Relaxed structures from a DFT study of an As dangling bond (backed by two Ga and one In) near the interface of Al2O3 on In0.5Ga0.5As(110)

They can include metastable forms and reference structures, such as a clean host or a free molecule. Learned potentials proposed many of the starting structures, and made any amorphous part.

A reaction's end (Al60As54FGa30H4In24O90, net moment 1 μB), relaxed in r2SCAN:
263
Lattice="11.849 0 0 0 12.4576 0 0.4713 -0.3127 30.4117" pbc="T T T"
As 1.646 4.117 0.12
As 1.616 8.214 0.165
As 7.343 8.254 0.163
As 1.634 12.428 0.282
As 7.804 4.133 0.434
Ga 3.085 6.178 0.474
Ga 9.063 1.894 0.631
Ga 8.882 6.449 0.646
Ga 8.921 10.024 0.71
Ga 2.768 2.09 0.828
Ga 2.73 10.283 0.772
As 7.718 12.274 0.783
H 8.523 12.285 2.067
In 0.219 4.11 2.331
In 0.267 8.203 2.414
In 6.047 8.193 2.449
In 6.108 4.148 2.49
As 10.432 6.181 2.537
In 0.17 12.338 2.467
As 10.484 2.009 2.614
As 4.449 2.1 2.605
As 4.425 6.146 2.571
As 4.395 10.24 2.576
As 10.44 10.226 2.621
In 5.836 12.38 2.675
Ga 9.002 1.992 4.633
As 1.686 4.093 4.557
As 7.665 4.079 4.602
Ga 3.118 6.129 4.645
Ga 9.035 6.16 4.611
As 1.736 8.194 4.597
As 7.632 8.214 4.564
Ga 8.992 10.288 4.636
As 1.725 12.372 4.603
As 7.602 12.375 4.648
Ga 3.056 2.029 4.671
Ga 3.066 10.282 4.661
In 0.11 8.214 6.649
As 4.438 1.999 6.734
As 10.364 1.981 6.71
In 0.11 4.063 6.652
In 6.062 4.061 6.686
As 4.455 6.126 6.715
As 10.366 6.139 6.699
In 6.055 8.201 6.666
As 4.463 10.286 6.693
As 10.365 10.298 6.689
In 0.121 12.373 6.673
In 6.039 12.381 6.749
As 1.701 8.213 8.736
Ga 3.075 10.283 8.733
As 7.648 -0.088 8.814
Ga 3.062 1.995 8.802
Ga 9.014 1.982 8.801
As 1.688 4.06 8.761
As 7.651 4.051 8.775
Ga 3.063 6.133 8.756
Ga 9.011 6.133 8.78
As 7.65 8.206 8.755
Ga 9.006 10.29 8.755
As 1.712 12.364 8.761
In 11.974 -0.096 10.849
In 6.044 4.041 10.845
As 4.445 6.112 10.801
In 6.044 8.183 10.83
In 11.967 8.205 10.829
As 4.47 10.274 10.763
As 10.36 10.287 10.817
In 6.024 -0.079 10.874
As 4.422 1.982 10.888
As 10.364 1.975 10.897
In 11.972 4.045 10.873
As 10.373 6.123 10.862
Ga 3.13 10.258 12.813
Ga 8.92 10.291 12.826
As 1.752 -0.134 12.913
As 7.62 4.064 12.943
Ga 3.113 6.11 12.869
Ga 9.009 6.126 12.94
As 1.751 8.19 12.874
As 7.617 8.179 12.929
As 7.589 -0.07 12.979
Ga 3.094 1.968 12.997
Ga 8.974 1.984 12.973
As 1.733 4.039 12.951
As 10.3 10.228 14.82
As 4.513 10.276 14.836
In 11.978 8.244 14.934
In 11.879 12.296 14.883
As 10.426 1.966 15.024
As 4.406 6.103 14.965
As 10.432 6.118 14.987
In 6.026 8.151 15.028
As 4.421 2.002 15.144
In 6.055 4.031 15.055
In 12.034 4.042 15.071
In 6.057 -0.078 15.153
Ga 2.675 6.403 16.714
Ga 3.004 10.282 16.742
As 1.632 -0.094 16.93
As 7.92 3.806 16.949
Ga 8.953 10.094 16.869
Ga 9.054 5.973 17.031
As 7.899 -0.12 17.078
Ga 2.802 2.052 17.062
As 1.402 8.427 17.146
As 7.572 7.992 17.176
As 1.511 4.259 17.321
Ga 9.644 1.855 17.418
H 4.017 10.399 17.94
H 6.991 4.035 18.1
O 3.677 6.589 18.329
O 10.336 10.027 18.257
O 10.886 2.886 18.472
O 3.385 1.481 18.92
O 9.984 5.576 18.853
O 10.393 0.559 18.981
O 5.141 4.015 19.208
Al 11.373 4.505 19.168
Al 10.953 11.408 19.173
Al 2.095 0.163 19.306
Al 3.978 5.262 19.438
Al 3.87 7.827 19.581
Al 7.055 8.449 19.632
O 5.163 9.021 19.557
O 8.045 9.911 19.631
Al 9.758 9.137 19.703
O 0.751 11.213 19.73
O 8.795 7.704 19.867
Al 11.127 1.882 19.99
O 6.23 11.586 19.984
Al 4.058 2.687 20.055
F 8.079 3.153 20.208
O 2.859 4.118 20.223
Al 8.961 6.051 20.24
O 3.173 11.258 20.204
O 1.052 1.368 20.267
O 2.287 8.359 20.317
Al 4.84 10.604 20.321
O 0.713 5.683 20.388
Al 6.507 3.886 20.457
O 7.278 5.561 20.473
Al 1.849 10.102 20.502
O 4.523 6.521 20.57
O 11.311 8.574 20.628
O 5.751 2.242 20.65
O 10.06 10.773 20.736
Al 6.239 0.627 20.819
O 10.946 3.631 20.771
Al 8.092 11.186 20.778
Al 0.784 7.388 20.876
O 7.974 0.488 21.134
O 6.713 7.985 21.389
Al 1.718 4.616 21.485
Al 5.983 6.316 21.584
O 10.59 1.212 21.665
O 3.453 2.112 21.698
Al 1.778 1.779 21.811
O 9.805 5.948 21.861
O 5.591 4.499 21.959
Al 11.176 9.967 21.955
O 5.123 0.302 22.082
O 1.181 9.969 22.137
O 4.954 10.146 22.09
Al 8.918 1.48 22.193
Al 10.171 4.216 22.258
O 7.743 10.483 22.393
O 1.117 3.23 22.519
Al 6.442 9.251 22.556
O 8.739 3.178 22.731
O 2.673 5.435 22.711
O 0.57 7.064 22.686
Al 4.784 1.932 22.941
O 1.329 0.505 22.976
Al 10.624 7.148 22.994
Al 11.366 0.443 23.062
O 10.413 8.879 23.144
O 5.224 6.615 23.162
Al 4.419 5.013 23.34
O 10.999 11.243 23.282
Al 4.708 11.537 23.265
O 8.919 0.463 23.685
O 11.117 4.422 23.725
Al 1.94 9.637 23.703
O 2.881 8.164 23.822
O 6.418 1.93 23.85
Al 1.982 6.592 23.903
Al 7.936 11.407 23.945
O 4.254 3.389 24.009
Al 7.513 3.309 24.137
O 3.183 10.858 24.136
O 4.052 0.726 24.186
O 6.125 8.752 24.192
O 6.226 11.663 24.186
Al 0.438 3.019 24.294
O 11.13 1.6 24.364
Al 4.526 7.645 24.395
Al 2.297 0.581 24.48
O 10.115 6.739 24.626
Al 10.687 10.031 24.578
O 6.771 4.718 24.726
O 3.63 6.017 24.916
O 0.667 9.666 24.894
O 8.838 10.274 24.942
O 2.025 2.251 24.961
Al 9.455 1.315 25.214
Al 5.955 0.657 25.251
Al 11.221 5.353 25.265
O 8.741 2.939 25.385
O 0.908 6.394 25.377
Al 3.679 2.783 25.547
O 7.686 0.459 25.937
O 12.063 3.85 25.863
Al 6.533 8.516 25.903
O 2.011 -0.206 26.025
Al 3.291 11.028 25.966
O 7.499 7.01 26.071
O 4.8 8.189 26.123
Al 9.25 7.039 26.155
O 5.01 1.818 26.336
Al 6.799 5.325 26.343
O 4.898 11.468 26.305
O 10.749 10.318 26.355
O 2.988 3.986 26.724
Al 3.774 5.614 26.652
O 10.179 5.657 26.76
O 2.492 9.712 26.823
Al 0.628 9.946 26.752
Al 8.96 10.107 26.772
O 10.045 1.423 26.871
O 7.114 9.827 26.927
Al 1.168 6.821 27.128
Al 8.942 3.065 27.172
Al 1.315 3.669 27.24
O 5.347 5.491 27.177
O 9.423 8.378 27.283
O 2.879 6.968 27.429
O 7.702 4.33 27.524
Al 3.716 8.57 27.512
O 12.125 8.274 27.569
Al 7.894 0.344 27.704
Al 5.729 10.739 27.689
Al 1.73 0.322 27.802
O 0.92 1.976 27.805
O 0.731 5.274 27.942
O 0.471 11.459 27.95
O 9.054 11.473 27.967
Al 4.939 1.219 28.074
O 3.367 0.562 28.222
Al 11.06 1.86 28.222
O 6.258 -0.117 28.29
O 7.996 1.991 28.27
O 10.375 3.508 28.318
Al 10.845 5.207 28.343
O 4.709 9.589 28.489
Al 10.645 8.252 28.611
Al 10.7 11.483 28.774
Al 6.913 3.321 28.872
O 5.391 2.568 29.048
O 10.497 6.603 29.348
O 10.68 0.713 29.491
O 10.565 9.812 29.481
H 4.643 5.878 29.759

A reaction's end (Al60As54FGa30H4In24O90, net moment 1 μB), relaxed in r2SCAN:
263
Lattice="11.849 0 0 0 12.4576 0 0.4713 -0.3127 30.4117" pbc="T T T"
As 1.651 4.141 0.123
As 1.619 8.239 0.163
As 7.347 8.27 0.163
As 1.636 12.452 0.282
As 7.806 4.148 0.433
Ga 3.09 6.202 0.473
Ga 9.064 1.909 0.63
Ga 8.884 6.464 0.647
Ga 8.923 10.039 0.709
Ga 2.771 2.114 0.83
Ga 2.731 10.307 0.774
As 7.718 12.29 0.778
H 8.523 12.302 2.062
In 0.22 4.133 2.331
In 0.27 8.225 2.413
In 6.05 8.216 2.449
In 6.111 4.171 2.493
As 10.434 6.204 2.539
In 0.171 12.364 2.467
As 10.485 2.034 2.613
As 4.452 2.123 2.606
As 4.428 6.169 2.571
As 10.443 10.249 2.618
As 4.397 10.263 2.577
In 5.837 12.403 2.671
Ga 9.003 2.017 4.633
As 1.688 4.118 4.557
As 7.665 4.105 4.609
Ga 3.121 6.154 4.644
Ga 9.036 6.185 4.615
As 1.737 8.218 4.597
As 7.633 8.24 4.565
Ga 8.994 10.313 4.632
As 1.726 12.397 4.603
As 7.603 12.4 4.641
Ga 3.058 2.054 4.672
Ga 3.066 10.306 4.662
In 0.111 8.239 6.65
In 0.122 -0.056 6.675
In 6.04 -0.051 6.74
As 4.439 2.025 6.735
As 10.364 2.009 6.71
In 0.11 4.09 6.651
In 6.063 4.087 6.696
As 4.457 6.153 6.714
As 10.365 6.166 6.704
In 6.056 8.228 6.666
As 4.462 10.313 6.694
As 10.368 10.324 6.684
As 1.702 8.238 8.737
Ga 3.074 10.31 8.735
Ga 9.01 10.317 8.748
As 1.712 -0.065 8.764
As 7.65 -0.062 8.8
Ga 3.063 2.023 8.803
Ga 9.015 2.01 8.8
As 1.69 4.088 8.759
As 7.649 4.078 8.791
Ga 3.064 6.16 8.752
Ga 9.008 6.16 8.787
As 7.649 8.236 8.756
As 4.45 6.141 10.796
In 6.044 8.215 10.831
In 11.967 8.229 10.83
As 4.465 10.305 10.767
As 10.365 10.312 10.808
In 6.027 -0.051 10.854
In 11.973 -0.066 10.852
As 4.424 2.01 10.888
As 10.364 2.007 10.896
In 6.046 4.071 10.871
In 11.974 4.074 10.87
As 10.369 6.148 10.87
Ga 3.119 10.282 12.817
Ga 8.925 10.314 12.812
As 1.741 -0.101 12.925
As 7.598 -0.042 12.946
As 1.74 4.071 12.944
Ga 3.123 6.133 12.862
As 1.752 8.206 12.875
As 7.618 8.205 12.93
Ga 3.093 1.996 12.996
Ga 8.973 2.018 12.97
As 7.612 4.092 12.986
Ga 9.01 6.149 12.954
As 10.313 10.247 14.802
As 4.512 10.294 14.832
In 11.856 -0.116 14.893
In 11.983 8.266 14.938
As 10.417 2.04 15.025
As 4.414 6.123 14.962
As 10.422 6.142 15.005
In 6.031 8.172 15.031
In 6.053 -0.052 15.085
As 4.419 2.023 15.142
In 6.06 4.049 15.136
In 12.046 4.084 15.062
Ga 2.682 6.427 16.706
Ga 3.008 10.312 16.74
Ga 8.978 10.08 16.842
As 1.622 -0.073 16.929
As 7.944 -0.106 16.97
Ga 2.8 2.067 17.059
As 7.883 3.792 17.058
Ga 9.033 5.942 17.056
As 1.413 8.453 17.148
As 7.578 7.998 17.179
As 1.522 4.283 17.314
Ga 9.648 1.898 17.413
H 4.022 10.455 17.936
H 7.092 12.237 18.206
O 3.69 6.609 18.316
O 10.335 10.048 18.255
O 10.914 2.902 18.47
O 3.387 1.491 18.914
O 10.002 5.596 18.862
O 10.378 0.581 18.981
O 5.167 4.029 19.166
Al 11.387 4.521 19.171
Al 10.947 11.431 19.171
Al 2.096 0.176 19.303
Al 4.003 5.273 19.412
Al 3.871 7.837 19.578
Al 7.056 8.468 19.632
O 5.158 9.037 19.559
O 8.045 9.932 19.633
Al 9.761 9.154 19.7
O 0.746 11.23 19.728
O 8.798 7.723 19.869
Al 11.133 1.897 19.988
Al 4.077 2.7 20.037
O 6.222 11.585 20.031
F 8.096 3.181 20.174
O 2.883 4.134 20.207
Al 8.969 6.068 20.239
O 3.168 11.27 20.21
O 1.058 1.382 20.267
O 2.288 8.37 20.316
Al 4.828 10.607 20.339
Al 6.519 3.9 20.413
O 0.723 5.69 20.384
O 7.285 5.578 20.462
Al 1.841 10.112 20.496
O 5.769 2.247 20.608
O 4.532 6.529 20.557
O 11.316 8.588 20.625
O 10.061 10.785 20.739
Al 6.242 0.639 20.84
O 10.951 3.64 20.771
Al 8.099 11.191 20.798
Al 0.787 7.397 20.873
O 7.981 0.497 21.138
O 6.712 8 21.387
Al 1.739 4.626 21.471
Al 5.989 6.323 21.573
O 10.601 1.218 21.663
O 3.469 2.135 21.69
Al 1.794 1.793 21.806
O 5.593 4.501 21.936
O 9.809 5.961 21.861
Al 11.18 9.978 21.954
O 5.121 0.326 22.097
O 1.184 9.981 22.136
O 4.949 10.156 22.107
Al 8.932 1.484 22.195
Al 10.176 4.228 22.254
O 7.745 10.49 22.408
O 1.131 3.244 22.512
Al 6.443 9.26 22.561
O 8.745 3.184 22.722
O 2.682 5.45 22.702
O 0.574 7.075 22.683
O 1.343 0.518 22.972
Al 4.782 1.952 22.952
Al 10.629 7.159 22.994
Al 11.382 0.452 23.057
O 10.417 8.891 23.144
O 5.231 6.621 23.154
Al 4.424 5.022 23.323
O 11.007 11.254 23.283
Al 4.708 11.553 23.275
O 8.924 0.472 23.687
O 11.123 4.432 23.721
Al 1.945 9.649 23.701
O 2.888 8.177 23.819
O 6.422 1.944 23.852
Al 1.988 6.603 23.898
O 4.259 3.406 24.011
Al 7.937 11.42 23.959
Al 7.523 3.319 24.13
O 3.18 10.877 24.14
O 4.055 0.745 24.198
O 6.129 8.755 24.195
O 6.227 11.677 24.191
Al 0.446 3.033 24.287
O 11.14 1.611 24.357
Al 4.532 7.65 24.391
Al 2.3 0.592 24.484
O 10.12 6.749 24.625
Al 10.693 10.042 24.579
O 6.787 4.731 24.718
O 3.632 6.029 24.909
O 0.672 9.675 24.894
O 8.844 10.283 24.946
O 2.029 2.263 24.959
Al 9.47 1.327 25.21
Al 5.96 0.673 25.253
Al 11.225 5.362 25.262
O 8.749 2.947 25.381
O 0.913 6.404 25.373
Al 3.684 2.792 25.549
O 7.691 0.465 25.936
O 12.066 3.859 25.859
Al 6.536 8.522 25.907
O 2.011 -0.193 26.029
Al 3.29 11.041 25.972
O 7.504 7.017 26.073
O 4.803 8.193 26.123
Al 9.254 7.048 26.154
O 5.018 1.832 26.339
Al 6.805 5.332 26.338
O 4.899 11.475 26.308
O 10.754 10.327 26.356
Al 3.777 5.624 26.645
O 2.99 3.997 26.722
O 10.183 5.665 26.758
O 2.495 9.721 26.824
Al 0.632 9.953 26.753
Al 8.965 10.115 26.774
O 10.054 1.433 26.868
O 7.118 9.835 26.927
Al 1.171 6.829 27.125
Al 8.947 3.073 27.169
Al 1.317 3.679 27.236
O 5.35 5.492 27.167
O 9.428 8.386 27.284
O 2.883 6.976 27.427
O 7.706 4.336 27.521
Al 3.719 8.577 27.51
O 12.128 8.282 27.568
Al 7.898 0.352 27.703
Al 5.732 10.747 27.689
Al 1.733 0.333 27.807
O 0.924 1.989 27.806
O 0.733 5.282 27.939
O 0.475 11.468 27.953
O 9.059 11.483 27.967
Al 4.944 1.229 28.076
O 3.372 0.571 28.22
Al 11.064 1.871 28.223
O 6.262 -0.109 28.29
O 8.002 1.999 28.267
O 10.378 3.518 28.316
Al 10.848 5.217 28.342
O 4.712 9.597 28.488
Al 10.649 8.261 28.611
Al 10.704 11.493 28.775
Al 6.919 3.329 28.871
O 5.397 2.575 29.052
O 10.5 6.613 29.347
O 10.682 0.725 29.491
O 10.568 9.822 29.48
H 4.648 5.9 29.758

A reaction's end (Al60As54FGa30H4In24O90, net moment 1 μB), relaxed in HSE06:
263
Lattice="11.849 0 0 0 12.4576 0 0.4713 -0.3127 30.4117" pbc="T T T"
As 1.653 4.123 0.144
As 1.629 8.212 0.183
As 7.354 8.248 0.177
As 1.64 12.429 0.292
As 7.807 4.119 0.432
Ga 3.102 6.178 0.49
Ga 9.074 1.892 0.627
Ga 8.893 6.44 0.648
Ga 8.942 10.015 0.711
Ga 2.734 10.285 0.803
As 7.749 12.266 0.816
Ga 2.771 2.091 0.852
H 8.569 12.277 2.093
In 0.231 4.11 2.348
In 0.28 8.199 2.427
In 6.122 4.143 2.497
As 10.446 6.178 2.542
In 6.066 8.192 2.463
In 0.181 12.343 2.475
As 10.498 2.011 2.613
As 4.469 2.096 2.617
As 4.449 6.144 2.584
As 4.418 10.238 2.591
As 10.463 10.225 2.623
In 5.851 12.378 2.681
Ga 9.016 1.989 4.634
As 1.698 4.091 4.569
As 7.675 4.077 4.607
Ga 9.048 6.159 4.617
As 1.746 8.191 4.607
As 7.643 8.214 4.576
Ga 9.007 10.287 4.638
As 1.733 12.37 4.609
Ga 3.071 2.025 4.682
Ga 3.133 6.127 4.654
Ga 3.079 10.28 4.672
As 7.612 12.373 4.651
As 4.457 1.995 6.742
As 10.382 1.979 6.711
In 0.124 4.06 6.661
In 6.075 4.058 6.689
As 4.475 6.124 6.723
As 10.384 6.137 6.704
In 0.123 8.211 6.655
In 6.067 8.2 6.675
As 4.481 10.285 6.702
As 10.384 10.296 6.692
In 0.135 12.371 6.68
In 6.054 12.378 6.752
As 1.711 8.21 8.741
Ga 3.088 10.281 8.741
As 7.657 -0.091 8.815
Ga 3.075 1.991 8.808
Ga 9.029 1.979 8.801
As 7.661 4.048 8.775
As 1.698 4.056 8.767
Ga 3.076 6.13 8.76
Ga 9.023 6.13 8.784
As 7.659 8.204 8.762
Ga 9.02 10.287 8.757
As 1.72 12.361 8.767
In 6.055 4.037 10.842
As 4.464 6.11 10.804
In 6.056 8.181 10.835
In 11.978 8.202 10.829
As 4.486 10.272 10.772
As 10.378 10.284 10.819
In 6.038 -0.082 10.873
In 11.987 -0.099 10.854
As 4.439 1.979 10.893
As 10.383 1.972 10.897
In 11.984 4.042 10.876
As 10.39 6.12 10.865
Ga 3.138 10.257 12.82
Ga 8.934 10.288 12.827
As 7.63 4.061 12.936
Ga 3.126 6.108 12.869
Ga 9.022 6.124 12.942
As 1.758 8.186 12.873
As 7.626 8.176 12.933
As 1.755 12.322 12.921
As 7.599 -0.073 12.975
Ga 3.102 1.965 13.001
Ga 8.987 1.981 12.969
As 1.742 4.04 12.953
As 10.321 10.225 14.821
As 4.532 10.271 14.839
In 11.992 8.238 14.93
In 11.889 12.296 14.896
As 10.443 1.969 15.02
In 6.066 4.026 15.039
As 4.423 6.099 14.966
As 10.441 6.118 14.994
In 6.039 8.148 15.029
In 6.059 -0.075 15.134
As 4.431 2.003 15.147
In 12.043 4.045 15.067
Ga 2.687 6.394 16.716
Ga 3.02 10.273 16.743
As 1.657 -0.096 16.927
As 7.915 3.808 16.941
Ga 8.971 10.086 16.867
As 7.922 -0.115 17.037
Ga 9.053 5.976 17.038
Ga 2.811 2.055 17.073
As 1.413 8.422 17.14
As 7.576 8.001 17.182
As 1.507 4.256 17.322
Ga 9.643 1.872 17.399
H 4.027 10.393 17.952
H 6.978 4.005 18.091
O 3.684 6.583 18.333
O 10.33 10.032 18.27
O 10.873 2.89 18.473
O 3.378 1.487 18.933
O 9.972 5.581 18.858
O 10.388 0.561 18.979
O 5.138 4.003 19.226
Al 11.356 4.506 19.172
Al 10.943 11.413 19.185
Al 2.086 0.164 19.309
Al 3.985 5.263 19.447
Al 3.863 7.832 19.576
Al 7.046 8.46 19.639
O 5.156 9.027 19.563
O 8.034 9.921 19.642
Al 9.746 9.149 19.713
O 0.743 11.216 19.73
O 8.785 7.715 19.868
Al 11.115 1.883 19.984
O 6.218 11.6 19.991
Al 4.04 2.692 20.074
F 8.037 3.141 20.206
O 2.856 4.13 20.228
Al 8.953 6.063 20.244
O 3.162 11.253 20.201
O 1.036 1.369 20.265
O 2.275 8.358 20.309
Al 4.831 10.611 20.327
O 0.702 5.687 20.39
Al 6.49 3.897 20.482
O 7.275 5.566 20.486
Al 1.837 10.099 20.494
O 4.522 6.532 20.567
O 11.301 8.577 20.634
O 5.722 2.256 20.725
O 10.052 10.773 20.743
Al 6.222 0.634 20.837
O 10.926 3.633 20.767
Al 8.074 11.193 20.789
Al 0.774 7.392 20.876
O 7.956 0.492 21.145
O 6.708 7.995 21.394
Al 1.709 4.626 21.482
Al 5.975 6.33 21.586
O 10.576 1.219 21.662
O 3.423 2.111 21.702
Al 1.75 1.786 21.808
O 9.8 5.955 21.861
O 5.579 4.526 21.962
Al 11.173 9.967 21.957
O 5.09 0.295 22.078
O 1.176 9.967 22.132
O 4.946 10.15 22.095
Al 8.908 1.489 22.192
Al 10.162 4.223 22.256
O 7.73 10.491 22.402
O 1.099 3.242 22.508
Al 6.433 9.26 22.561
O 8.729 3.184 22.73
O 2.66 5.442 22.71
O 0.564 7.067 22.682
Al 4.775 1.936 22.92
O 1.307 0.518 22.977
Al 10.622 7.152 22.994
Al 11.345 0.45 23.06
O 5.209 6.626 23.159
O 10.415 8.883 23.152
Al 4.405 5.026 23.333
O 10.997 11.246 23.279
Al 4.695 11.539 23.269
O 8.919 0.469 23.679
O 11.108 4.428 23.719
Al 1.93 9.645 23.701
O 6.408 1.933 23.838
O 2.868 8.173 23.826
Al 1.975 6.6 23.9
O 4.25 3.396 23.992
Al 7.926 11.421 23.954
Al 7.5 3.31 24.135
O 3.167 10.871 24.131
O 4.042 0.738 24.183
O 6.117 8.751 24.192
O 6.215 11.674 24.179
Al 0.426 3.025 24.28
O 11.115 1.612 24.355
Al 4.513 7.651 24.39
Al 2.288 0.591 24.471
O 10.108 6.738 24.62
Al 10.685 10.041 24.578
O 6.766 4.716 24.729
O 2.015 2.26 24.947
O 3.616 6.023 24.906
O 0.661 9.682 24.893
O 8.841 10.292 24.94
Al 5.94 0.669 25.235
Al 9.445 1.327 25.204
Al 11.216 5.358 25.256
O 8.726 2.941 25.383
O 0.9 6.398 25.371
Al 3.673 2.783 25.525
O 12.057 3.855 25.847
O 7.676 0.461 25.918
Al 6.524 8.503 25.9
O 2 -0.194 26.015
Al 3.276 11.041 25.962
O 7.493 7.001 26.069
Al 9.242 7.033 26.146
O 4.792 8.181 26.114
O 4.996 1.819 26.324
Al 6.789 5.318 26.344
O 4.886 11.466 26.29
O 10.744 10.31 26.357
Al 3.765 5.618 26.64
O 2.982 3.988 26.704
O 10.174 5.656 26.748
Al 0.622 9.946 26.749
O 2.485 9.72 26.814
Al 8.954 10.103 26.763
O 10.035 1.426 26.858
O 7.109 9.82 26.911
Al 1.16 6.819 27.121
Al 8.929 3.06 27.168
Al 1.31 3.669 27.214
O 5.334 5.493 27.166
O 9.415 8.373 27.27
O 2.87 6.972 27.419
O 7.685 4.316 27.526
Al 3.708 8.573 27.495
O 12.122 8.272 27.564
Al 7.884 0.34 27.683
Al 5.721 10.734 27.665
Al 1.722 0.327 27.791
O 0.911 1.983 27.796
O 0.727 5.266 27.929
O 0.466 11.465 27.94
O 9.044 11.473 27.951
Al 4.928 1.208 28.057
O 3.357 0.551 28.213
Al 11.051 1.862 28.207
O 6.251 -0.125 28.268
O 7.994 1.979 28.263
O 10.365 3.509 28.304
Al 10.841 5.205 28.326
O 4.707 9.585 28.465
Al 10.636 8.249 28.596
Al 10.69 11.483 28.755
Al 6.909 3.3 28.872
O 5.391 2.546 29.036
O 10.494 6.599 29.33
O 10.672 0.714 29.473
O 10.556 9.812 29.462
H 4.661 5.875 29.769
